crystal & space group & functional & m_e* [m₀] \\
\hline
C15H12BrN3O & P21 & r2SCAN+rVV10 & 8.70 \\
Tl₃ScPu₂S₆ & C2/m, no. 12 & r2SCAN+rVV10 & 48.00 \\
Rb₂LiNp₃O₁₂ & R3̄m, no. 166 & DFT-r2SCAN & 40.00 \\
ZrSe₂S & P2₁/m, no. 11 & r2SCAN+rVV10 & 0.33 \\
GaSeI & Pca21 & r2SCAN+rVV10 & 0.46 \\
orthorhombic PrCrO₃ & - & r2SCAN+U & 1.10 \\
Ca2Nb2O7 & P-1 & DFT-r2SCAN & 13.00 \\
C₂₀H₁₄N₂O₈ & P1̄, no. 2 & r2SCAN+rVV10 & 11.00 \\